First-principles data

- short-circuited W(110)/Hf0.5Zr0.5O2(001)/W(110) capacitor with a polar Pca2_1 film, thickness 8 cation layers, ordered alloy, bcc-W strained to the film's in-plane lattice, single domain, abrupt interfaces, cubic fluorite as the polarization reference, top interface enriched by 1/2 F per outermost cation, polarization pointing up: HSE06 band edges on the r2SCAN+rVV10 line-up (remark: this method missed its lab check) Φn (P pointing away from the interface) 2.14 eV, Schottky barrier for electrons ΦBn (P toward the contact) 2.40 eV, p-type Schottky barrier with polarisation pointing away from the interface 3.66 eV, hole injection barrier at the electrode to which the polarization points 3.40 eV
- short-circuited SrRuO3/BaTiO3/SrRuO3 (001) capacitor with a tetragonal P4mm film and SrO-terminated electrodes, 17 cation planes thick, ending in TiO2, cubic perovskite SrRuO3 strained to fit the film, abrupt single-domain model, with Al in place of all the outermost cations at its top interface, polarized toward the top interface: PBEsol on r2SCAN+rVV10 geometries (remark: the same calculation in HSE06 missed its lab check; sensitive to spin) Φn (P pointing away from the interface) 0.99 eV, Schottky barrier for electrons ΦBn (P toward the contact) 0.97 eV, p-type Schottky barrier with polarisation pointing away from the interface 0.84 eV, hole injection barrier at the electrode to which the polarization points 0.86 eV
- a shorted capacitor of polar (Pca21) ZrO2 (111) between N-ended VN(111) electrodes, 6 cation planes thick, rock-salt VN strained to fit the film, abrupt single-domain model, polarization counted from cubic fluorite: PBEsol on r2SCAN+rVV10 geometries (remark: the same calculation in HSE06 missed its lab check; the electrode is strained by up to 6.5%; an electrode reconstructed) Φn (P pointing away from the interface) 0.91 eV, Schottky barrier for electrons ΦBn (P toward the contact) 1.24 eV, p-type Schottky barrier with polarisation pointing away from the interface 2.92 eV, hole injection barrier at the electrode to which the polarization points 2.60 eV
- short-circuited Mo(110)/Hf0.5Zr0.5O2(001)/Mo(110) capacitor with a polar Pca2_1 film, 8 cation planes thick, ordered alloy, bcc Mo strained to fit the film, abrupt single-domain model, polarization counted from cubic fluorite, with 1/6 O removed for each outermost cation at its top interface, polarized toward the top interface: PBEsol with a finer k-mesh on r2SCAN+rVV10 geometries (remark: the same calculation in HSE06 missed its lab check) Φn (P pointing away from the interface) 1.42 eV, Schottky barrier for electrons ΦBn (P toward the contact) 1.28 eV, p-type Schottky barrier with polarisation pointing away from the interface 2.63 eV, hole injection barrier at the electrode to which the polarization points 2.77 eV
- short-circuited Ru(0001)/Hf0.5Zr0.5O2(111)/Ru(0001) capacitor with a polar Pca2_1 film, cation-ordered monodomain film of 6 cation layers, hcp Ru strained to the film lattice, sharp interfaces, P relative to cubic fluorite, top interface with 1/2 excess F per terminal cation, P toward the bottom electrode: PBEsol on r2SCAN+rVV10 geometries (remark: the same calculation in HSE06 missed its lab check) Φn (P pointing away from the interface) 1.53 eV, Schottky barrier for electrons ΦBn (P toward the contact) 1.77 eV, p-type Schottky barrier with polarisation pointing away from the interface 2.51 eV, hole injection barrier at the electrode to which the polarization points 2.26 eV
- wurtzite Al0.67Sc0.33N(0001) capacitor with short-circuited Pt(111) electrodes, 8 cation planes thick, ordered alloy with zigzag chains of the rarer cation, fcc Pt strained to fit the film, abrupt single-domain model, with 1/3 N added for each outermost cation at its top interface, polarized toward the top interface: spin-polarized r2SCAN+rVV10 on geometries relaxed without spin (remark: the same calculation in HSE06 missed its lab check) Φn (P pointing away from the interface) 1.82 eV, Schottky barrier for electrons ΦBn (P toward the contact) 2.17 eV, p-type Schottky barrier with polarisation pointing away from the interface 1.49 eV, hole injection barrier at the electrode to which the polarization points 1.13 eV
- metal–ferroelectric–metal stack (P4mm BaTiO3 (001) film, TiC (001) electrodes, short-circuited), 17 cation planes thick, ending in TiO2, rock-salt TiC strained to fit the film, abrupt single-domain model: HSE06 band edges on the r2SCAN+rVV10 line-up (remark: this method missed its lab check; the electrode is strained by up to 8.2%; carriers spilled into the film in r2SCAN+rVV10, so barriers and fields reflect a pinned band edge, not the interface) Φn (P pointing away from the interface) 1.02 eV, Schottky barrier for electrons ΦBn (P toward the contact) 0.25 eV, p-type Schottky barrier with polarisation pointing away from the interface 2.29 eV, hole injection barrier at the electrode to which the polarization points 3.06 eV
- shorted metal-ferroelectric-metal structure of Pca2_1 HfO2(111) with Mo-terminated MoN(0001) as top and bottom electrodes, single-domain film of 6 cation layers, sharp interfaces, MoN (NiAs structure) strained to the film lattice, P relative to cubic fluorite: PBEsol with a finer k-mesh on r2SCAN+rVV10 geometries (remark: the same calculation in HSE06 missed its lab check; the electrode is strained by up to 5.9%) Φn (P pointing away from the interface) 1.46 eV, Schottky barrier for electrons ΦBn (P toward the contact) 1.36 eV, p-type Schottky barrier with polarisation pointing away from the interface 2.90 eV, hole injection barrier at the electrode to which the polarization points 3.00 eV
- ferroelectric orthorhombic (Pca2_1) Hf0.5Zr0.5O2(001) sandwiched between RuAl(110) electrodes under short-circuit conditions, 8 cation layers, ordered cation arrangement, CsCl-type RuAl pseudomorphic to the film, single ferroelectric domain, abrupt junctions, P relative to centrosymmetric cubic fluorite: TASK on r2SCAN+rVV10 geometries (remark: the same calculation in HSE06 missed its lab check) Φn (P pointing away from the interface) 2.05 eV, Schottky barrier for electrons ΦBn (P toward the contact) 1.92 eV, p-type Schottky barrier with polarisation pointing away from the interface 3.30 eV, hole injection barrier at the electrode to which the polarization points 3.43 eV
- a shorted capacitor of tetragonal (P4mm) PbTiO3 (001) between RuO2-ended SrRuO3(001) electrodes, 17 cation planes thick, ending in PbO, cubic perovskite SrRuO3 strained to fit the film, abrupt single-domain model, with Sr in place of all the outermost cations at its top interface, polarized toward the top interface: LDA on r2SCAN+rVV10 geometries (remark: the same calculation in HSE06 missed its lab check; carriers spilled into the film in r2SCAN+rVV10, so barriers and fields reflect a pinned band edge, not the interface) Φn (P pointing away from the interface) 0.84 eV, Schottky barrier for electrons ΦBn (P toward the contact) -0.32 eV, p-type Schottky barrier with polarisation pointing away from the interface 0.70 eV, hole injection barrier at the electrode to which the polarization points 1.87 eV
- a shorted capacitor of polar (Pca21) ZrO2 (111) between Ru(0001) electrodes, 6 cation planes thick, hcp Ru strained to fit the film, abrupt single-domain model, polarization counted from cubic fluorite: r2SCAN+rVV10 (remark: the same calculation in HSE06 missed its lab check) Φn (P pointing away from the interface) 1.63 eV, Schottky barrier for electrons ΦBn (P toward the contact) 1.86 eV, p-type Schottky barrier with polarisation pointing away from the interface 2.75 eV, hole injection barrier at the electrode to which the polarization points 2.52 eV
- tetragonal (P4mm) BaTiO3(001) sandwiched between short-circuited Pt(001) electrodes, 17 cation planes thick, ending in BaO, fcc Pt strained to fit the film, abrupt single-domain model: LDA on r2SCAN+rVV10 geometries (remark: the same calculation in HSE06 missed its lab check) Φn (P pointing away from the interface) 0.42 eV, Schottky barrier for electrons ΦBn (P toward the contact) 0.78 eV, p-type Schottky barrier with polarisation pointing away from the interface 1.36 eV, hole injection barrier at the electrode to which the polarization points 1.01 eV
- wurtzite-type Al0.67Sc0.33N(0001) capacitor with N-terminated HfN(111) electrodes at zero bias, tFE = 8 cation layers, ordered alloy (minority-cation zigzag chains), B1-HfN strained to match the FE, single domain, abrupt electrode/FE interfaces: PBEsol with a finer k-mesh on r2SCAN+rVV10 geometries (remark: the same calculation in HSE06 missed its lab check; an electrode reconstructed) Φn (P pointing away from the interface) 1.64 eV, Schottky barrier for electrons ΦBn (P toward the contact) 0.92 eV, p-type Schottky barrier with polarisation pointing away from the interface 1.00 eV, hole injection barrier at the electrode to which the polarization points 1.72 eV
- w-GaN(0001) parallel-plate capacitor (WSi2(110) plates, shorted, V = 0), 8 cation planes thick, tetragonal WSi2 strained to fit the film, abrupt single-domain model: PBEsol on r2SCAN+rVV10 geometries (remark: the same calculation in HSE06 missed its lab check; the electrode is strained by up to 6.1%; an electrode reconstructed; a band edge may be pinned at the Fermi level; in GaN, electron barriers came out too high and hole barriers too low) Φn (P pointing away from the interface) 0.28 eV, Schottky barrier for electrons ΦBn (P toward the contact) 1.12 eV, p-type Schottky barrier with polarisation pointing away from the interface 1.61 eV, hole injection barrier at the electrode to which the polarization points 0.77 eV
- tetragonal (P4mm) PbTiO3(001) sandwiched between short-circuited Pt(001) electrodes, 17 cation layers, PbO-terminated, -3% biaxial strain, fcc Pt strained to match the film, abrupt interfaces, single domain: PBEsol with a finer k-mesh on r2SCAN+rVV10 geometries (remark: the same calculation in HSE06 missed its lab check; a band edge may be pinned at the Fermi level) Φn (P pointing away from the interface) 1.49 eV, Schottky barrier for electrons ΦBn (P toward the contact) 0.74 eV, p-type Schottky barrier with polarisation pointing away from the interface 0.24 eV, hole injection barrier at the electrode to which the polarization points 1.00 eV
- short-circuited Zr(0001)/Hf0.5Zr0.5O2(001)/Zr(0001) capacitor with a polar Pca2_1 film, cation-ordered monodomain film of 8 cation layers, hcp Zr electrodes strained to the film lattice, sharp interfaces, P relative to cubic fluorite: PBEsol on r2SCAN+rVV10 geometries (remark: the same calculation in HSE06 missed its lab check; the electrode is strained by up to 6.6%; an electrode reconstructed) Φn (P pointing away from the interface) 0.72 eV, Schottky barrier for electrons ΦBn (P toward the contact) 1.15 eV, p-type Schottky barrier with polarisation pointing away from the interface 3.32 eV, hole injection barrier at the electrode to which the polarization points 2.89 eV